Calculated properties

[DFT-PBEsol] H5Ti4 (P-42m, tetragonal), +1.5% biaxial strain parallel to (001): density of states within about 0.2 eV of the Fermi level = 0.565 states/eV per atom, energy relative to the unstrained cell = 1.398 meV/atom, mean in-plane stress, positive in tension = 1.858 GPa
[DFT-PBEsol] GaSi (I-4m2, tetragonal), constrained to the SiSn lattice: density of states within about 0.2 eV of the Fermi level = 0.560 states/eV per atom, mean Fermi velocity = 9.740 10⁵ m/s
[SCAN] Ir3Nb (Pm-3m, cubic): density of states within about 0.2 eV of the Fermi level = 0.347 states/eV per atom, mean Fermi velocity = 6.281 10⁵ m/s
[revPBE] IrPtSi2 (P2_1/m, monoclinic), -1% biaxial strain parallel to (010): density of states within about 0.2 eV of the Fermi level = 0.140 states/eV per atom
[DFT-PBE] FeNi4Pd2Pt (P4mm, tetragonal), +1.5% uniaxial deformation along [001]: density of states within about 0.2 eV of the Fermi level = 1.256 states/eV per atom, spin polarisation near the Fermi level = -60.10 %, largest spin moment on one atom = 3.031 μB, energy relative to the unstrained cell = 1.066 meV/atom, uniaxial stress, positive in tension = 1.829 GPa
[DFT-PBEsol] NZr2 (P4_2/mnm, tetragonal): density of states within about 0.2 eV of the Fermi level = 0.515 states/eV per atom
[DFT-PBE] Ge3PbSn4 (Pm, monoclinic), applied [010]–[001] shear of +1.5%: density of states within about 0.2 eV of the Fermi level = 0.105 states/eV per atom
[DFT-PBE] Fe3AlC (Pm-3m), on the lattice of Ti3AlC: density of states within about 0.2 eV of the Fermi level = 1.157 states/eV per atom, spin polarisation near the Fermi level = -64.81 %, largest spin moment on one atom = 2.235 μB
[LDA (VWN)] FeNi3Pd3Pt (P-4m2, tetragonal): density of states within about 0.2 eV of the Fermi level = 1.331 states/eV per atom, spin polarisation near the Fermi level = -63.87 %, largest spin moment on one atom = 3.125 μB
[AM05] tungsten mononitride (P6_3/mmc, hexagonal): density of states within about 0.2 eV of the Fermi level = 0.303 states/eV per atom
[DFT (LDA)] CaClMoS2 (I-4m2, tetragonal), +3% uniaxial deformation along [100]: density of states within about 0.2 eV of the Fermi level = 0.600 states/eV per atom, uniaxial stress, positive in tension = 1.922 GPa
[DFT-r2SCAN] CoCu (P-6m2, hexagonal): density of states within about 0.2 eV of the Fermi level = 0.534 states/eV per atom, mean Fermi velocity = 5.227 10⁵ m/s, spin polarisation near the Fermi level = -46.63 %, largest spin moment on one atom = 1.853 μB
[DFT-PBE] N3NbTa2 (P-6, hexagonal) (remark: doubtful): density of states within about 0.2 eV of the Fermi level = 0.101 states/eV per atom
[DFT-PBEsol] AuGeLi2 (F-43m, cubic): density of states within about 0.2 eV of the Fermi level = 0.255 states/eV per atom, mean Fermi velocity = 9.757 10⁵ m/s
[DFT-PBE] Al2PdSi2 (P-3m1, trigonal): density of states within about 0.2 eV of the Fermi level = 0.301 states/eV per atom
[DFT-PBEsol] Co2FePt (Pmm2, orthorhombic), +1.6% uniaxial deformation along [010]: density of states within about 0.2 eV of the Fermi level = 0.931 states/eV per atom, spin polarisation near the Fermi level = -58.35 %, largest spin moment on one atom = 2.713 μB, energy relative to the unstrained cell = 3.125 meV/atom, uniaxial stress, positive in tension = 5.264 GPa
[DFT-PBE] Cd2S3Sn2Te (Pmmm, orthorhombic), under an applied pressure of 2 GPa: density of states within about 0.2 eV of the Fermi level = 0.199 states/eV per atom
[DFT (LDA)] Co3MoPt3Ti (P-4m2, tetragonal), constrained to the TiMoRu3Co3 lattice: density of states within about 0.2 eV of the Fermi level = 0.906 states/eV per atom, largest spin moment on one atom = 0.001 μB
[DFT-r2SCAN] AgAu3 (Pm-3m, cubic), constrained to the CuAu3 lattice (remark: doubtful): density of states within about 0.2 eV of the Fermi level = 0.239 states/eV per atom
[DFT-r2SCAN] PtPd2NiGe4 (Pm): density of states within about 0.2 eV of the Fermi level = 0.296 states/eV per atom
[TPSS] Ag2NiSn (Pmmn, orthorhombic), under an applied pressure of 20 GPa: density of states within about 0.2 eV of the Fermi level = 0.349 states/eV per atom
[DFT-PBE] C2CoLu2Rh (Pmmm, orthorhombic), +0.75% biaxial strain parallel to (100): density of states within about 0.2 eV of the Fermi level = 0.559 states/eV per atom
[revTPSS] AgFe6Ni (P-6m2, hexagonal): density of states within about 0.2 eV of the Fermi level = 1.252 states/eV per atom, spin polarisation near the Fermi level = -46.13 %, largest spin moment on one atom = 2.480 μB
[DFT-PBE] isoferroplatinum (FePt3) (remark: not the ground state): density of states within about 0.2 eV of the Fermi level = 1.107 states/eV per atom, mean Fermi velocity = 3.172 10⁵ m/s, spin polarisation near the Fermi level = -36.29 %, largest spin moment on one atom = 3.259 μB [measured: ordered moment 3.3 μB (Cu3Au type, for Fe, 0 K, saturation moment)]